DFT results

Task: estimate the DFT-PBEsol result for interstitial Sn in wurtzite AlN (in the lowest-energy configuration along its migration path) (remark: depends on the cell's size; a rival form or path lies close; not checked against measurements).
Answer: relaxation volume in charge state 0 27.5 Å3

Q: What does r2SCAN+rVV10//rev-vdW-DF2 give for amidinate ligand loss Al(Me-amd)(CH3)* → Al(CH3)* + Me-amd* on mixed Al/Rh-terminated RhAl(110) (Me-amd: N,N'-dimethylacetamidinate) (remark: this method puts whole depositions too far uphill)?
A: The reaction energy for separately adsorbed reactants and products is 0.05 eV.

Task: estimate the r2SCAN+rVV10//rev-vdW-DF2 result for SiCl2N(CH3)2* dissociation to N(CH3)2* + SiCl2* on Si-terminated MoSi2(112) (tetragonal phase) (remark: the same calculation in rev-vdW-DF2 missed its lab check).
Answer: activation energy from the adsorbed reactant 0.48 eV

Task: estimate the PBE0-D3(BJ) result for gaseous TeCl2.
Answer: Te-Cl bond length (central atom to ligand) 2.319 angstrom, intrinsic atomic orbital charge on the central Te 0.59 e and QTAIM charge on the central Te 0.90 e

Q: What does ωB97X-D3(BJ) give for gaseous PtBr2(CO)2⁺ (doublet, cation of: dibromodicarbonylplatinum)?
A: The zero-point vibrational energy is 0.518 eV, the lowest harmonic vibrational wavenumber is 65 cm-1 and the ω_max (harmonic) is 2326 cm-1.

Task: estimate the rev-vdW-DF2 result for the CHCCCH2CHC + O → CHCCCHCHC + OH reaction with all species adsorbed on Rh(211).
Answer: dTS(C-H), breaking bond 1.31 angstrom, hydrogen-oxygen distance in the activated complex (bond being formed) 1.38 angstrom, abs(ν_imag) at the TS, rigid slab 1288 cm-1, net adsorbate charge at the transition state from Bader analysis -1.32 e and E_ZPE(TS) − E_ZPE(IS) -0.14 eV

Q: What does rev-vdW-DF2 give for SiF4* dissociation into SiF3* and F* on the Si-terminated C49-TiSi2(021) surface (a < c < b) (remark: this method missed its lab check; DFT didn't follow the whole path)?
A: The activation energy from the adsorbed reactant is 0.44 eV and the transition-state energy referenced to the vapor-phase reactant is 0.25 eV.

Q: What does B2GP-PLYP-D3(BJ)//ωB97X-D3(BJ) give for gaseous WMe5⁻ (triplet, anion of: pentamethyltungsten) (remark: the singlet is spin-contaminated, so the true gap is probably about twice this)?
A: The electronic energy of the singlet state with respect to the triplet state is 0.37 eV.

Task: estimate the transition-state theory on rev-vdW-DF2//r2SCAN+rVV10 result for the reaction [C2H3O2]* + Ru(EtCp)2 → EtCp* + [C2H3O2]Ru(EtCp)* (Ru(EtCp)2 = bis(ethylcyclopentadienyl)ruthenium) at a full inhibitor layer of acetic acid (bound by AcOH + OH* → C2H3O2* + H2O; 5.4 per nm²) on a-Al2O3 with an OH site density of 7.2 sites/nm² (lateral cell area 1.11 nm², under 10 Pa of gas) (remark: not checked against measurements; crowded by its periodic images; from a constrained structure, not a true saddle; one patch of a glass that a learned potential made; the reference layer relaxed to a lower form; the slab has a lower form; with estimated vibrations).
Answer: Arrhenius activation energy at 250 °C, relative to the adsorbed state 5.17 eV and decadic logarithm of the rate coefficient in s⁻¹ for reaction out of the adsorbed state at 250 °C -37.9

Q: What does B2GP-PLYP-D3(BJ)//ωB97X-D3(BJ) give for the gas-phase dissociative electron attachment e⁻ + MoF5(NHtBu) → MoF5⁻ + NHtBu (remark: not checked against measurements)?
A: The thermochemical onset at 0 K is -0.77 eV.

Q: What does ωB97M-V//ωB97X-D3(BJ) give for HfCl⁺ → Hf⁺ + Cl in the gas phase (remark: not checked against measurements; includes a large, rough spin-orbit shift; spin-contaminated; an atom's spin-orbit lowering may be too small)?
A: The 0 K dissociation energy is 4.55 eV.

Task: estimate the r2SCAN+rVV10 result for acetone adsorbed on amorphous SiO2 with 4.1 Si-CH3 per nm² (molecular adsorption, coverage 0.69 nm⁻²) (remark: one small patch, and a learned potential made the glass; at best metastable, as a reacted form is lower in r2SCAN+rVV10).
Answer: distortion energy of the surface on adsorption 0.04 eV, deformation energy of the adsorbate 0.00 eV, interaction energy between the distorted adsorbate and distorted surface -0.55 eV and ΔEc,nl on adsorption (nonlocal dispersion term) -0.32 eV

Q: What does DFT-PBEsol give for substitutional Cu on the Mo site at the 1/2⟨111⟩ edge dislocation in Mo [Im-3m, no. 229] (b = 1/2⟨111⟩, ξ ∥ ⟨112⟩, (110) glide plane, defect repeated periodically every 7.7 Å along the line)?
A: The shortest interatomic distance to Cu at the core is 2.45 angstrom, the Löwdin Q(Cu), core site is 0.62 e, the distance of the lowest-energy site from the dislocation core centre is 0.7 angstrom and the excess Voronoi cell volume at its preferred segregation site in the solute-free core is -3.3 %.

Q: What does r2SCAN-D4//ωB97X-D3(BJ) give for the gas-phase dissociative electron attachment e⁻ + HfF4(NCMe) → HfF4⁻ + MeCN (NCMe: acetonitrile) (remark: not checked against measurements)?
A: The thermochemical onset at 0 K is 0.38 eV.

Q: What does r2SCAN+rVV10 give for the reaction O-H* + HfCl4 → O-HfCl3* + HCl (first ligand exchange) on β-Si3N4(0001) bearing 6.0 OH groups and 6.0 NH groups per nm² (A = 1.50 nm² per surface cell)?
A: The ΔZPE‡ (transition state minus adsorbed state) is -0.01 eV, the ΔZPE of the transition state relative to the separated reactants is 0.00 eV, the ZPE shift of the initial-state adsorption energy (before reaction) is 0.01 eV and the ΔZPE of reaction (separated reactants → separated products) is -0.14 eV.

Task: estimate the DFT (LDA) result for GaN (wurtzite), Ca content 16.7% and Si content 16.7% of cation sites ((0001)-oriented film at +2% biaxial strain, single Ga32Ca8Si8N48 special quasirandom structure) (remark: not checked against measurements).
Answer: longitudinal acoustic velocity along c (open circuit) 7.43 km/s

Task: estimate the r2SCAN on r2SCAN+rVV10 geometries result for an unsupported 2-cation-layer (010) slab cleaved from ferroelectric o-ZrO2 (Pca21) (P ∥ c, 2 × (O → 2 F) per face, 27 Å² cell) (remark: not checked against measurements).
Answer: relative energy of the parent bulk polymorph, referenced to bulk monoclinic P21/c 50.0 meV per cation

Q: What does r2SCAN+rVV10 give for a free-standing (010) film of 10 cation layers cut from β (C2/m) Ga2O3 (indexed on a 12.2 × 3.0 × 5.8 Å cell, at +2% biaxial strain, bare) (remark: not checked against measurements)?
A: The average surface M–O_2c bond length is 1.83 angstrom, the average Bader charge of 2-fold coordinated surface O is -1.18 e, the average surface M–O_3c bond length is 1.95 angstrom and the average Bader charge of 3-fold coordinated surface O is -1.27 e.

Task: estimate the HISS result for near-interface regular Si-Si bond in Si4O5N2 on Si(001) (0.1 Å into the amorphous Si4O5N2 from interface 2, total charge 0, reaction: among the atoms of Si-Si + H2O, a step that breaks Si-Si and O-H and forms Si-H, Si-O and Si-H) (remark: one path at one site in one model; a more direct path may be much lower; not checked against measurements).
Answer: forward energy barrier 2.40 eV and reverse barrier 0.76 eV

Task: estimate the PBEsol on HSE06 geometries result for interstitial Ta in c-Si (defect charge 0, electron spin 1/2, point symmetry close to C_3v) (remark: sensitive to the k-mesh).
Answer: net unpaired spin on all silicon atoms combined 0.81 electrons and net unpaired spin on all tantalum atoms combined 0.19 electrons

Q: What does hybrid DFT (HSE06) give for a Zn atom occupying a Si lattice site in sinoite (N2OSi2) (charge -1, spin 1/2, about C1 symmetry, nucleus: Zn with 1 O at 1.85 Å and 3 N at 1.91 to 2.03 Å, part of the defect, 2.03 Å from the atom with the most spin)?
A: The ⁶⁷Zn quadrupolar coupling constant CQ is 30.5 MHz, the quadrupolar asymmetry parameter ηQ is 0.70, the site spin magnetisation (Voronoi-cell integration) is 0.018 electrons, the local s-channel spin population (PAW-sphere projection) is -0.004 electrons, the p contribution to the site's PAW-sphere spin magnetisation is -0.004 electrons and the integrated d spin density inside the atomic PAW sphere is 0.026 electrons.

Q: What does PBEsol ΔSCF on HSE06 geometries give for a C atom (bonded to 1 C at 1.47 Å and 3 Si at 1.83 to 1.92 Å; bonded to the added C; 3.4 Å into the 4H-SiC from the interface at the C face (000-1) of 4H-SiC) at interstitial C (charge -1; spin moment 1 μB; 2.2 Å into the 4H-SiC from the interface at the C face (000-1) of 4H-SiC) in a stack of SiO2 on the polar faces of 4H-SiC (remark: atoms' shifts narrowly missed their lab check; one small model of the interface)?
A: The C 1s core-level shift in the initial-state approximation, relative to the average for atoms inside the 4H-SiC in the absence of the defect is -0.27 eV and the core-hole relaxation contribution to the C 1s chemical shift vs. the defect-free 4H-SiC interior average is -0.04 eV.

Q: What does BEEF-vdW on rescaled rev-vdW-DF2 geometries give for a substitutional Zn atom in the top layer of W(100) (remark: the same calculation in rev-vdW-DF2 missed its lab check on pure metals; a whole plane shifted sideways, so it may depend on the slab's size)?
A: The substitution energy of Zn for W relative to bulk Zn and bulk W is -0.96 eV and the segregation energy relative to the equivalent site 4.6 Å below the surface (negative if this site is favored) is -2.44 eV.

Task: estimate the HSE06 on r2SCAN geometries result for a Zn atom (bonded to 4 O; 3.16 Å from the defect) at interstitial H (charge -1; as H on metal; nearest metals Zn at 1.6 Å, Zn at 2.7 Å, Zn at 2.8 Å, Zn at 3.0 Å and Zn at 3.2 Å) in a-GaZnO (Ga:Zn = 1:5) (remark: such values missed their lab check; a learned potential made the glass; usually not the lowest form at this charge; includes a lasting rearrangement of the glass).
Answer: ⁶⁷Zn C_Q -21.8 MHz

Task: estimate the DLPNO-CCSD(T)/CBS//B3LYP-D4 plus ωB97M-V/SMD solvation result for the aqueous cleavage of the Si-H bond of SiH3-H by HF (3 further explicit waters, etchant at 1 mol/L, associative path) (remark: this method missed its lab check).
Answer: ΔG of the reactant complex vs. separated reactants (25 °C) 26.3 kJ/mol, ΔGIM relative to the sum of the isolated reactants (adduct intermediate, T = 25 °C) 97.0 kJ/mol and relative Gibbs energy of the post-reaction complex (25 °C, separated reactants as zero) -46.9 kJ/mol

Task: estimate the PBEsol on HSE06 geometries result for a F atom occupying an O lattice site neighboring a F atom occupying an O lattice site in monoclinic HfO2 (charge -1, spin 1/2, on the O site with 3 Hf at a mean 2.08 Å and the O site with 3 Hf at a mean 2.08 Å, about C1 symmetry, nucleus: Hf with 5 O at 2.05 to 2.60 Å and 1 F at 2.23 Å, with the most spin).
Answer: site spin magnetisation (Voronoi-cell integration) 0.279 electrons

Task: estimate the LDA on r2SCAN+rVV10 geometries result for a t-Hf0.5Zr0.5O2 (101) slab in vacuum (P42/nmc, 6 cation layers) (indexed on a 3.6 × 3.6 × 5.2 Å cell, Hf and Zr in alternate planes, bare, doped with 1 Ti for Hf per 45 Å² cell, dopants in the second cation layer) (remark: the same calculation in r2SCAN+rVV10 missed its lab check).
Answer: segregation energy ΔE_seg with respect to the slab's middle layers (negative values favour segregation) -0.100 eV per Ti

Q: What does HSE06+rVV10 on r2SCAN+rVV10 geometries give for single Cs adatom on a free-standing pristine 1T-HfSe2 monolayer (remark: the same calculation in r2SCAN+rVV10 missed its lab check; may not be converged)?
A: The transition-state energy relative to the isolated atom, for passage through the sheet is 4.90 eV.

Task: estimate the r2SCAN + Boltzmann transport with a constant mean free path result for Ca2GaPd2 [C2/c, no. 15] (structure optimized with r2SCAN, axes chosen so that a > c > b) (remark: not checked against measurements).
Answer: transverse ordinary magnetoresistance Δρ/ρ0 (three-axis mean, B × mean free path = 100 T·nm) 2.6 %, transverse ordinary magnetoresistance Δρ/ρ0 (three-axis mean, B × mean free path = 1000 T·nm) 51 %, longitudinal orbital magnetoresistance Δρ/ρ at Bℓ = 100 T nm, averaged over three axes 1.3 % and longitudinal orbital magnetoresistance Δρ/ρ at Bℓ = 1000 T nm, averaged over three axes 25 %

Task: estimate the RPBE on rescaled PBEsol geometries result for the Mo impurity on the (0001) surface of Ru [P6_3/mmc, no. 194] (unreconstructed vicinal (01-19) surface with alternating A and B steps, mean terrace width 10.5 Å, Mo adatom attached to the close-packed B step (triangular microfacet), one Mo per 8.1 Å of step length).
Answer: μ(Mo) 0.0 μ_B

Task: estimate the HSE06 on r2SCAN geometries result for a Zn atom (bonded to 4 O; 3.63 Å from the defect) at an O vacancy holding one H (charge +1; as H on metal; the missing O was bonded to 1 In, 1 Ga and 1 Zn; nearest metals Ga at 1.5 Å, Zn at 2.4 Å, In at 3.3 Å, Zn at 3.4 Å and Zn at 3.4 Å) in low-density non-crystalline InGaZnO4 (mass density 5.24 g/cm³) (remark: such values missed their lab check; a learned potential made the glass).
Answer: ⁶⁷Zn C_Q 40.0 MHz

Q: What does DFT (r2SCAN) give for an O atom (bonded to 1 Ga and 2 Zn; to 1 In, 1 Ga and 2 Zn without the defect; 1.77 Å from the defect) at interstitial H (charge +1; as a hydroxyl; nearest metals Zn at 2.3 Å, Zn at 2.3 Å, In at 2.6 Å, Ga at 2.8 Å and In at 3.0 Å) in amorphous In-Ga-Zn-O (In:Ga:Zn = 2:1:1) (remark: such values missed their lab check; a learned potential made the glass)?
A: The ¹⁷O quadrupole coupling C_Q (eQV_zz/h) is 4.14 MHz and the ηQ is 0.67.